Calculated properties

1. trigonal Se (space group P3121), +2% biaxial strain in the (0001) plane: r2SCAN+D3(BJ) (remark: doubtful) lattice constant a 4.411 Å [measured: unstrained Se (grey hexagonal, P3121): a = 4.366, c = 4.959 Å]
2. Rb2BiPb3 (space group R-3m): PBEsol volume 35.5 Å³/atom
3. Fe2CoPd (space group P4/mmm): PBE density of states within about 0.2 eV of the Fermi level 0.917 states/eV per atom, mean Fermi velocity 3.768 10⁵ m/s, spin polarisation near the Fermi level -67.58 %, largest spin moment on one atom 2.806 μB
4. ordered PtS0.5Se1.5, two-dimensional (2D) nanosheet: LDA calculated band gap 1.40 eV